With r²SCAN, we obtain for the point defect Hg(Si) in zinc-blende GeSi (ordered alloy, total magnetic moment 3 μB for q = +1 and 2 μB for q = 0) (remark: the spin is unsure; a lower electronic state was found; one charge would lose its carrier to a band) a mass-weighted displacement ΔQ between the charge states (+1/0) of 0.84 amu^½ Å and a largest displacement of an atom between the charge states (+1/0) of 0.04 Å.